Task: estimate the r2SCAN result for niobium monocarbide in Cmcm, No. 63.
Answer: wavenumber of the lowest-lying optical phonon at the Brillouin zone centre (negative if imaginary) 183.1 cm^-1

Q: What does vdW-DF-cx give for Bi₂BrLaO₄ in P4/mmm, No. 123?
A: The wavenumber of the lowest-lying optical phonon at the Brillouin zone centre (negative if imaginary) is 55.32 cm^-1.

Q: What does HSE06 give for AgIn₂Sc in Fm3̄m, No. 225?
A: The wavenumber of the lowest-lying optical phonon at the Brillouin zone centre (negative if imaginary) is 83.05 cm^-1.

Q: What does LDA give for Pb2MgSnSe4 in P2/m?
A: The wavenumber of the lowest-lying optical phonon at the Brillouin zone centre (negative if imaginary) is 40.79 cm^-1.

Task: estimate the PET-OMAD-S (machine-learned potential) result for Si₃Zr₂ in Fdd2, No. 43.
Answer: wavenumber of the lowest-lying optical phonon at the Brillouin zone centre (negative if imaginary) 123.9 cm^-1

Task: estimate the PET-OMat-S (machine-learned potential) result for RhSr₂ in Fm3̄m, No. 225.
Answer: wavenumber of the lowest-lying optical phonon at the Brillouin zone centre (negative if imaginary) 96.00 cm^-1

Q: What does r2SCAN give for CGeSi₈ in R3m, No. 160?
A: The wavenumber of the lowest-lying optical phonon at the Brillouin zone centre (negative if imaginary) is 75.45 cm^-1.

Task: estimate the r2SCAN result for AgZn3InSe5 in P1 (on the lattice of AgZn3InS5).
Answer: wavenumber of the lowest-lying optical phonon at the Brillouin zone centre (negative if imaginary) 13.01 cm^-1

Q: What does PET-OMat-S (machine-learned potential) give for Al₃As₂BiGaSb in Cm, No. 8?
A: The wavenumber of the lowest-lying optical phonon at the Brillouin zone centre (negative if imaginary) is 42.42 cm^-1.

Q: What does PBEsol give for S₂Se₂Te₃Zn₇ in R3m, No. 160?
A: The wavenumber of the lowest-lying optical phonon at the Brillouin zone centre (negative if imaginary) is 25.46 cm^-1.

Q: What does SOGGA give for PbSn₄ in I4/m, No. 87?
A: The wavenumber of the lowest-lying optical phonon at the Brillouin zone centre (negative if imaginary) is 54.16 cm^-1.

Task: estimate the HSE06+D3 result for C₂INO in P1̄, No. 2.
Answer: wavenumber of the lowest-lying optical phonon at the Brillouin zone centre (negative if imaginary) 27.33 cm^-1

Q: What does r2SCAN give for CuN₂S₂Sc₃ in P4̄m2, No. 115 (lattice fixed to that of CuIn₃N₂S₂) (remark: doubtful)?
A: The wavenumber of the lowest-lying optical phonon at the Brillouin zone centre (negative if imaginary) is 65.55 cm^-1.

Q: What does r2SCAN give for CGe₂Pt₃Ti₃ in I4̄m2, No. 119?
A: The wavenumber of the lowest-lying optical phonon at the Brillouin zone centre (negative if imaginary) is 70.72 cm^-1.

Task: estimate the r2SCAN result for Hg7S2Te5 in R3m.
Answer: wavenumber of the lowest-lying optical phonon at the Brillouin zone centre (negative if imaginary) 11.19 cm^-1

Task: estimate the r2SCAN result for Hf2N2Se in Immm.
Answer: wavenumber of the lowest-lying optical phonon at the Brillouin zone centre (negative if imaginary) 56.00 cm^-1, average lattice thermal conductivity at 300 K 12.42 W m⁻¹ K⁻¹ and orientation-averaged phonon thermal conductivity at 300 K for isotopically pure material 12.69 W m⁻¹ K⁻¹

Task: estimate the HISS result for PbZn3TeSe3 in Pm.
Answer: wavenumber of the lowest-lying optical phonon at the Brillouin zone centre (negative if imaginary) 39.61 cm^-1

Q: What does HSE06 give for Cd₃Se₂Te in P3m1, No. 156 ((0001) biaxial strain, ε = +1.5%)?
A: The wavenumber of the lowest-lying optical phonon at the Brillouin zone centre (negative if imaginary) is 20.92 cm^-1.

Q: What does PBEsol give for BaLaTe₂ in R3̄m, No. 166?
A: The wavenumber of the lowest-lying optical phonon at the Brillouin zone centre (negative if imaginary) is 86.32 cm^-1, the phonon-limited in-plane resistivity ρab at 300 K is 28.78 μΩ cm, the phonon-limited electrical resistivity ρc at 300 K is 28.20 μΩ cm, the electron-phonon coupling parameter is 0.269 and the electronic mean free path ℓ at 300 K is 8.245 nm.

Task: estimate the LDA result for CSiTi₂ in P4/mmm, No. 123 (+1% [100] uniaxial strain, lateral dimensions fixed).
Answer: wavenumber of the lowest-lying optical phonon at the Brillouin zone centre (negative if imaginary) 45.72 cm^-1

Q: What does PBEsol give for BaLi₂S₄Si in I4̄2m, No. 121?
A: The wavenumber of the lowest-lying optical phonon at the Brillouin zone centre (negative if imaginary) is 92.55 cm^-1, the orientationally averaged electronic relative permittivity εr,∞ is 4.818, the n_avg (long-wavelength limit, mean over directions) is 2.195 and the optical birefringence (extraordinary minus ordinary) is 0.018.

Task: estimate the PET-OMat-S (machine-learned potential) result for Sr2CdAu in Amm2.
Answer: wavenumber of the lowest-lying optical phonon at the Brillouin zone centre (negative if imaginary) 55.26 cm^-1

Q: What does r2SCAN give for As₃Ga₃NSb in Pmm2, No. 25 (lattice fixed to that of Ga₃AlNAs₃)?
A: The wavenumber of the lowest-lying optical phonon at the Brillouin zone centre (negative if imaginary) is -68.71 cm^-1.

Task: estimate the PBEsol result for AgMo₂Rh in Pmmm, No. 47.
Answer: wavenumber of the lowest-lying optical phonon at the Brillouin zone centre (negative if imaginary) 108.2 cm^-1